First-principles data

Compound & Space group & Functional & Result \\
\hline
MgScPtAu intermetallic & F-43m & GGA-PBEsol & density of states within about 0.2 eV of the Fermi level 0.487 states/eV per atom; mean Fermi velocity 7.959 10⁵ m/s; shear modulus (Hill average) 39.99 GPa; Young's modulus (Hill average) 108.4 GPa; elastic constant C11 154.0 GPa; elastic constant C12 110.0 GPa \\
hexagonal Sb$_{2}$Te & P-3m1 & r2SCAN+D3(BJ) & lowest optical phonon at the zone centre (negative if imaginary) 24.17 cm⁻¹ \\